Calculated properties

formula  symmetry  case  functional  remark  energy relative to the R3̄m ordering [meV per atom]
PbMgSSe  R3m  R3m order with 50% unlike pairs  HSE06  -  -5.401
Pb₂SnCdTe₄  R3m  R3m ordering, 20% unlike pairs  r2SCAN  -  1.587
Hf3ZrS8  P2/m  -  r2SCAN50  doubtful: it includes the strain energy of another functional's geometry  0.145
AgYPo₂  Imma  -  LDA  doubtful: it includes the strain energy of another functional's geometry  28.39
IrCo2PdGa4  C2  -  HSE06  doubtful: it includes the strain energy of another functional's geometry  -0.148
CaZrN₂  Imma  -  r2SCAN+SOC  doubtful: it includes the strain energy of another functional's geometry  139.8
Ba₂Ir₃Pt  C2/m  -  r2SCAN  doubtful  0.717
L10 PdAu  P4/mmm  -  r2SCAN  -  -23.11
IrCo₂AgAl₄  C2/m  ordered C2/m structure  BEEF-vdW  doubtful: it includes the strain energy of another functional's geometry  -4.788
Y₂BiTe  Fd3̄m  -  TM  doubtful: it includes the strain energy of another functional's geometry  0.025
TiAg  Imma  -  HSE06  doubtful: it includes the strain energy of another functional's geometry  -106.6
ordered Zr₀.₂₅Ti₀.₇₅S₂  C2/m  -  r2SCAN+SOC  doubtful: it includes the strain energy of another functional's geometry  -0.004
LaLuP₂  R3̄m  P2/m ordering, 50% unlike pairs  MACE-MPA-0 (machine-learned potential)  -  0.001
CuInSe₂ (copper indium selenide)  C2/m  P2/m ordering, 50% unlike pairs  r2SCAN  doubtful: it includes the strain energy of another functional's geometry  0.012
Ca₂BiI  P4/mmm  P2/m ordering, 67% unlike pairs  MACE-MPA-0 (machine-learned potential)  -  65.65
ordered NaBr₀.₅I₀.₅  Imma  -  MACE-MPA-0 (machine-learned potential)  -  3.514
ordered PbS₀.₂₅Te₀.₇₅  R3̄m  R3m ordering, 12% unlike pairs  HSE06  doubtful: it includes the strain energy of another functional's geometry  0.133
Sr₂BiI  P4/mmm  P2/m ordering, 67% unlike pairs  WC  doubtful: it includes the strain energy of another functional's geometry  46.81
Zr₃TaSe₈  P2/m  -  r2SCAN  doubtful: it includes the strain energy of another functional's geometry  3.646
La2AsSb  P4/mmm  -  PET-OMAD-S (machine-learned potential)  -  41.58
La₄AgZn₂Al  C2  -  WC  doubtful: it includes the strain energy of another functional's geometry  0.698
Sb2AsTe  C2/m  -  PBEsol+SOC  doubtful: it includes the strain energy of another functional's geometry  30.68
Sc2AsSb  R-3m  P2/m order with 50% unlike pairs  MACE-MPA-0 (machine-learned potential)  -  0.000
La₂AsBi  P4/mmm  -  PET-OMAD-S (machine-learned potential)  -  69.02
Cs₄AsI  P4/mmm  P2/m ordering, 67% unlike pairs  PBEsol  -  -12.23
ordered LaP₀.₅As₀.₅  P4/mmm  -  PBEsol  -  5.570
Ba4AgAu2Bi  R3m  R3m order with 25% unlike pairs  HSE12s  doubtful: it includes the strain energy of another functional's geometry  0.094
CaGeTe2  P4/mmm  -  LDA  doubtful: it includes the strain energy of another functional's geometry  -20.58
LiYbTe₂  Fd3̄m  -  MS2  doubtful: it includes the strain energy of another functional's geometry  0.140
ordered Sn₀.₅Ge₀.₅Se  P4/mmm  -  PET-OMAD-S (machine-learned potential)  -  23.00
ScZrP₂  Fd3̄m  -  MS-B86bl  doubtful: it includes the strain energy of another functional's geometry  0.030